Simulation summary

A surface Ni atom (bonded to 6 Al and 3 Ni, and to Mo of the adsorbate; 0.3 Å below the adsorbate-free surface's top heavy atom) beside intact adsorbed MoF6 on bare, unpassivated (110) NiAl (adsorbed at an areal density of 1.08/nm²) was studied in r2SCAN on r2SCAN+rVV10 geometries (remark: partly dissociated, with a bond stretched by over 18%), where its Q_Bader of Ni (ground state) equals -1.82 e, its final-state Bader charge of Ni, including the core-hole charge equals -1.14 e, its ground-state μ_spin(Ni) equals 0.14 μB and its spin magnetic moment localised on the nickel site with the core-level vacancy present equals 0.02 μB.
Within r2SCAN on r2SCAN+rVV10 geometries, a surface Ni atom (bonded to 4 Si, and to N of the adsorbate; level with the adsorbate-free surface's top heavy atom) beside adsorbed atomic N on bare NiSi(010), in the setting Pnma, whose b is the shortest axis (coverage 0.89 per nm²) (remark: the thin slab distorts; the surface is metastable, as it has a lower form) is found to have a Q_Bader of Ni (ground state) of -0.27 e and a final-state Bader charge of Ni, including the core-hole charge of 0.08 e.